DFT results

Formula; Space group; Theory; Remark; Highest-frequency Γ mode without LO–TO splitting [cm^-1]
TiCoCuIn; F-43m; PET-OMat-S (machine-learned potential); without LO-TO splitting; 219
RuTi3; Fm-3m; MACE-MPA-0 (machine-learned potential); without LO-TO splitting; 203